orthorhombic boron nitride (No. 42), neutral H interstitial, 24-site supercell by DFT-HSE06 (remark: doubtful: the moment doesn't fit the electron count, so bands are partly filled on this k-mesh) => calculated largest gap near E_F 3.961 eV, calculated highest occupied to lowest unoccupied eigenvalue gap 0.000 eV, total spin moment per cell 0.750 μ_B, largest local magnetic moment (spin contribution) 0.068 μ_B; vs experiment: undoped BN (hexagonal, P63/mmc): band gap = 5.9 eV (direct)